## Si–K pair (neutral atoms, isolated), lowest electronic state found, relative to the separate atoms
scalar-relativistic Hartree-Fock results
remark: not checked against measurements
interaction energy (1 Å apart): 86.40 eV
interaction energy (1.1 Å apart): 58.22 eV
interaction energy (1.2 Å apart): 39.42 eV
interaction energy (1.3 Å apart): 27.12 eV
interaction energy (1.4 Å apart): 19.09 eV
interaction energy (1.5 Å apart): 13.78 eV

## an isolated pair of neutral He and Y atoms, lowest electronic state found, relative to the separate atoms
scalar-relativistic ωB97M-V results
remark: not checked against measurements
interaction energy (3.5 Å apart): 0.035 eV

## Sc–Re pair (neutral atoms, isolated), lowest electronic state found, relative to the separate atoms
scalar-relativistic CCSD(T) results
remark: not checked against measurements; lacks spin-orbit coupling, which matters here
interaction energy (1 Å apart): 131.5 eV
interaction energy (1.1 Å apart): 79.87 eV
interaction energy (1.2 Å apart): 48.21 eV
interaction energy (1.3 Å apart): 28.36 eV
interaction energy (1.4 Å apart): 16.00 eV
interaction energy (1.5 Å apart): 8.573 eV

## Rh–Hf pair (neutral atoms, isolated), lowest electronic state found, relative to the separate atoms
scalar-relativistic LDA results
remark: not checked against measurements; lacks spin-orbit coupling, which matters here
interaction energy (1.1 Å apart): 124.0 eV
interaction energy (1.2 Å apart): 72.39 eV
interaction energy (1.3 Å apart): 40.53 eV
interaction energy (1.4 Å apart): 20.79 eV
interaction energy (1.5 Å apart): 8.632 eV
interaction energy (1.6 Å apart): 1.252 eV

## an isolated pair of neutral H and Te atoms, lowest electronic state found, relative to the separate atoms
scalar-relativistic PBE0 results
remark: not checked against measurements
interaction energy (0.25 Å apart): 687.6 eV
interaction energy (0.3 Å apart): 463.5 eV
interaction energy (0.35 Å apart): 320.5 eV
interaction energy (0.4 Å apart): 227.5 eV
interaction energy (0.45 Å apart): 165.9 eV
interaction energy (0.5 Å apart): 124.0 eV

## Ne–Cl pair (neutral atoms, isolated), lowest electronic state found, relative to the separate atoms
scalar-relativistic LDA results
remark: not checked against measurements
interaction energy (0.125 Å apart): 8759.2 eV
interaction energy (0.15 Å apart): 6455.8 eV
interaction energy (0.2 Å apart): 3801.8 eV
interaction energy (0.25 Å apart): 2389.6 eV
interaction energy (0.3 Å apart): 1586.6 eV
interaction energy (0.35 Å apart): 1109.7 eV

## Na–Ir pair (neutral atoms, isolated), lowest electronic state found, relative to the separate atoms
scalar-relativistic Hartree-Fock results
remark: not checked against measurements; lacks spin-orbit coupling, which matters here
interaction energy (1.5 Å apart): 12.65 eV
interaction energy (1.6 Å apart): 8.534 eV
interaction energy (1.8 Å apart): 3.938 eV
interaction energy (2 Å apart): 1.708 eV
interaction energy (2.2 Å apart): 0.557 eV

## He–W pair (neutral atoms, isolated), lowest electronic state found, relative to the separate atoms
scalar-relativistic CCSD(T) results
remark: not checked against measurements; lacks spin-orbit coupling, which matters here
interaction energy (1.2 Å apart): 8.217 eV
interaction energy (1.3 Å apart): 5.177 eV
interaction energy (1.4 Å apart): 3.317 eV
interaction energy (1.5 Å apart): 2.207 eV
interaction energy (1.6 Å apart): 1.563 eV
interaction energy (1.8 Å apart): 0.991 eV

## Br–I pair (neutral atoms, isolated), lowest electronic state found, relative to the separate atoms
scalar-relativistic Hartree-Fock results
remark: not checked against measurements
interaction energy (0.3 Å apart): 10875.8 eV
interaction energy (0.35 Å apart): 7430.8 eV
interaction energy (0.4 Å apart): 5174.4 eV
interaction energy (0.45 Å apart): 3660.3 eV
interaction energy (0.5 Å apart): 2678.3 eV
interaction energy (0.6 Å apart): 1544.3 eV

## Zn–Zr pair (neutral atoms, isolated), lowest electronic state found, relative to the separate atoms
scalar-relativistic ωB97M-V results
remark: not checked against measurements
interaction energy (1.3 Å apart): 36.96 eV
interaction energy (1.4 Å apart): 25.01 eV
interaction energy (1.5 Å apart): 17.11 eV
interaction energy (1.6 Å apart): 11.89 eV
interaction energy (1.8 Å apart): 5.668 eV
interaction energy (2 Å apart): 2.560 eV

## Ne–Mg pair (neutral atoms, isolated), lowest electronic state found, relative to the separate atoms
scalar-relativistic PBE0 results
remark: not checked against measurements
interaction energy (1.4 Å apart): 4.987 eV
interaction energy (1.5 Å apart): 3.344 eV
interaction energy (1.6 Å apart): 2.331 eV
interaction energy (1.8 Å apart): 1.267 eV
interaction energy (2 Å apart): 0.768 eV
interaction energy (2.2 Å apart): 0.487 eV

## an isolated pair of neutral Ga and Zr atoms, lowest electronic state found, relative to the separate atoms
scalar-relativistic r2SCAN results
remark: not checked against measurements; r2SCAN's free Zr atom has a configuration that isn't the lowest in CCSD(T)
interaction energy (1.6 Å apart): 10.85 eV
interaction energy (1.8 Å apart): 3.959 eV
interaction energy (2 Å apart): 0.777 eV
interaction energy (2.2 Å apart): -1.092 eV
interaction energy (2.4 Å apart): -1.858 eV